First-principles data

an isolated pair of neutral Ag and Cd atoms (lowest electronic state found, the interaction energy over the bare nuclei's repulsion) was studied in scalar-relativistic r2SCAN (remark: not checked against measurements), where its ratio of the interatomic potential to the unscreened nuclear Coulomb repulsion at 0.35 Å equals 0.0940, its ratio of the interatomic potential to the unscreened nuclear Coulomb repulsion at 0.4 Å equals 0.0740, its ratio of the interatomic potential to the unscreened nuclear Coulomb repulsion at 0.45 Å equals 0.0600, its ratio of the interatomic potential to the unscreened nuclear Coulomb repulsion at 0.5 Å equals 0.0496, its ratio of the interatomic potential to the unscreened nuclear Coulomb repulsion at 0.6 Å equals 0.0340 and its ratio of the interatomic potential to the unscreened nuclear Coulomb repulsion at 0.7 Å equals 0.0226.

A Ga atom (bonded to 4 O; 3.24 Å from the defect) at interstitial H (charge -1; as a hydroxyl; nearest metals Zn at 2.4 Å, In at 2.6 Å, In at 3.0 Å, Ga at 3.2 Å and Ga at 3.2 Å) in amorphous InGaZnO4 of low density (5.24 g/cm³) was studied in LAK on r2SCAN geometries (remark: such values missed their lab check; a learned potential made the glass; metals trap two of the electrons, and in HSE06 such forms are almost never as stable as charge +1; includes a lasting rearrangement of the glass), where its gallium-71 quadrupolar coupling C_Q equals 14.9 MHz.

In-site W complexed with added H near the boundary between amorphous Al₂O₃ and the (001) face of bixbyite In₂O₃ (0.9 Å into the bixbyite In2O3 from interface 1) was studied in HSE (remark: one site in one model; one charge is only metastable; the passivant doesn't stay bonded at the defect; its depth differs with its charge; this method missed its lab check), where its +3/+2 transition level above the VBM of bixbyite In₂O₃ equals 3.97 eV, its +3/+1 transition level above the VBM of bixbyite In₂O₃ equals 3.38 eV and its +2/+1 transition level above the VBM of bixbyite In₂O₃ equals 2.78 eV.

An H atom (neighbours In at 1.80 Å (which has 5 O), In at 2.02 Å (4 O); nearest O at 2.56 and 2.85 Å) at an O vacancy holding one H (charge -1; as H on metal; the missing O was bonded to 3 In; nearest metals In at 1.8 Å, In at 1.9 Å, In at 2.1 Å, Ga at 3.5 Å and In at 3.7 Å) in amorphous indium gallium zinc oxide with an atomic ratio of In:Ga:Zn = 3:1:1 was studied in LAK on r2SCAN geometries (remark: such values missed their lab check, which had only other elements; a learned potential made the glass; it may ionize in a larger cell; metals trap two of the electrons, and in HSE06 such forms are almost never as stable as charge +1), where its C_Q(²H) equals 0.062 MHz and its quadrupolar asymmetry equals 0.19.